DFT results

HISS run on CaMgSb2, film with its surfaces parallel to the (100) planes, about 9 Å thick ({100} on the underlying tetragonal axes), with Cd for the outermost Mg finished: electron affinity χ = 3.77 eV
r2SCAN meta-GGA run on KNa2VSe4, film with its surfaces parallel to the (100) planes, about 11 Å thick (on the ordered crystal's own axes), with S for the outermost Se finished: electron affinity χ = 4.42 eV
DFT (PBEsol) run on monoclinic Pb5CdS6 in C2/m, (010) facet, 12.3 Å film finished: electron affinity χ = 3.49 eV
HISS run on GaBNP, sheet finished: electron affinity χ = 3.61 eV
r2SCAN meta-GGA run on tetragonal Tl2MnCl2Br4 in I4/mmm, (101) facet, 17.1 Å film finished: electron affinity χ = 6.09 eV
HSE06 hybrid DFT run on rhombohedral SrSnO3 in R-3c, (11-20) facet, 5.8 Å film finished: electron affinity χ = 3.13 eV
vdW-DF3-opt2 run on orthorhombic InBiTe in Pnma, (010) facet, 8.9 Å film finished: electron affinity χ = 4.42 eV
HSEsol run on tetragonal Hg2ZnSTe2 in I-4m2, (100) facet, 6.5 Å film finished: electron affinity χ = 4.09 eV
r2SCAN+D3(BJ) run on monoclinic NbOBr2 in C2, two-dimensional (2D) nanosheet, 2 layers finished: electron affinity χ = 4.83 eV
r2SCAN meta-GGA run on monoclinic Pb3Se2Te in P2/m, (110) facet, 3.8 Å film finished: electron affinity χ = 3.81 eV
DFT (PBEsol) run on WMoS2Se2, sheet (remark: doubtful) finished: electron affinity χ = 3.53 eV
HSE06 hybrid DFT run on rhombohedral KOsF6 in R-3, (11-20) facet, 11.3 Å film finished: electron affinity χ = 5.60 eV
HSE06 hybrid DFT run on tetragonal Ga4P3Sb in I-42m, (100) facet, 11.2 Å film finished: electron affinity χ = 4.44 eV
HISS+SOC run on RaAs2O6 in P-31m, (11-20) surface, 9.9 Å film finished: electron affinity χ = 2.83 eV
DFT (PBEsol) run on trigonal CaZn2P2 in P-3m1, (10-11) facet, 6.1 Å film finished: electron affinity χ = 3.89 eV
r2SCAN meta-GGA run on trigonal In4PAsSb2 in P3m1, (11-20) facet, 4.4 Å film finished: electron affinity χ = 3.55 eV
HSE12 run on hexagonal LaYO3 in P6/mmm, (10-11) facet, 12.1 Å film finished: electron affinity χ = 1.08 eV
AM05 run on orthorhombic TlTaSe3 in Pnma, (001) facet, 7.4 Å film finished: electron affinity χ = 4.60 eV
r2SCAN+D4 run on hexagonal RbZnP in P6_3/mmc, (11-20) facet, 8.1 Å film finished: electron affinity χ = 1.87 eV
r2SCAN+rVV10 run on cubic Rb2NaCrF6 in Fm-3m, (110) facet, 11.9 Å film finished: electron affinity χ = 2.38 eV
r2SCAN meta-GGA run on TiMn2S6, neutral S monovacancy (next to 2 Mn and 1 Ti) in a sheet, 27-atom cell (remark: doubtful) finished: electron affinity χ = 5.42 eV
HSE06 hybrid DFT run on monoclinic MgZnSi2O6 in C2/c, (001) facet, 7.4 Å film finished: electron affinity χ = 3.03 eV
HSE06 hybrid DFT run on tetragonal RbKMgH4 in I4mm, (100) facet, 8.1 Å film finished: electron affinity χ = 0.72 eV
r2SCAN+D3(BJ) run on monoclinic SnTeS4 in C2/m, two-dimensional (2D) nanosheet, 3 layers finished: electron affinity χ = 5.15 eV
HSE06 hybrid DFT run on monoclinic Ba2ThAg2Se5 in C2/m, (010) facet, 4.3 Å film finished: electron affinity χ = 2.59 eV
DFT (PBEsol) run on tetragonal Mg4MnSTe4 in I-4, (100) facet, 9.8 Å film finished: electron affinity χ = 4.17 eV
SG4 run on monoclinic KICl2 in C2/c, (001) facet, 8.7 Å film finished: electron affinity χ = 3.68 eV
r2SCAN meta-GGA run on trigonal In4P2AsSb in P3m1, (11-20) facet, 4.3 Å film finished: electron affinity χ = 3.53 eV
HSE06+D3(BJ) run on monoclinic HfTiSSe3 in Pm, two-dimensional (2D) nanosheet, 3 layers (remark: doubtful: this k-mesh is coarse for a metal) finished: electron affinity χ = 5.29 eV
DFT-LDA run on MgZn2S3 in Imm2, (010) surface, 17.4 Å film finished: electron affinity χ = 4.29 eV
rVV10 run on monoclinic AsP3 in Cm, two-dimensional (2D) nanosheet, 1 layer (remark: doubtful) finished: electron affinity χ = 4.36 eV
r2SCAN+D3(BJ) run on rhombohedral ThOHCl in R-3m, two-dimensional (2D) nanosheet, 3 layers finished: electron affinity χ = 3.82 eV